Simulation summary

At the DFT (r2SCAN) level, an O atom (bonded to 2 In, 1 Ga and 1 Zn at 2.05 to 2.18 Å) in amorphous InGaZnO4 of low density (5.24 g/cm³) (defect-free, quenched sample 6) (remark: such values missed their lab check; a learned potential made the glass) shows a quadrupole coupling C_Q of ¹⁷O of -1.97 MHz and a field-gradient asymmetry η of 0.88.